{"formula": "3C-SiC", "sg": "F-43m", "case": "Sr on Si's site, charge +2, 2 unpaired electrons", "xc": "HSE06 (partly with r2SCAN force constants) + T-matrix", "remark": "not checked against measurements; the defect's scattering is probably a little low; a charged defect's resonance can depend on the cell's size; leaves out scattering by the defect's spin or reorientation; from a small supercell, whose images affect the defect strongly", "frequency of the lowest phonon-scattering resonance, sharp or broad, determined from scattering phase shifts [THz]": 2.9}